## zinc blende carborundum, carbon vacancies, +2 charge state, 1 × 10²⁰ defects per cm³, at 300 K within the relaxation time approximation, excluding scattering by free carriers
r²SCAN + T-matrix and Boltzmann transport results
remark: this method missed its lab check on dopants that give free carriers; the defect's scattering is probably a little low; may not be converged in the phonon mesh; a lower structure may have been missed; this charge state may not be the stable one
frequency below which phonons carry 50% of the heat: 2.1 THz
phonon MFP at 50% thermal conductivity accumulation: 2600 nm